Crystal  Symmetry  Method  Bulk modulus [GPa]
BaLaGaO<sub>4</sub>  P2<sub>1</sub>2<sub>1</sub>2<sub>1</sub>  DFT (r2SCAN)  107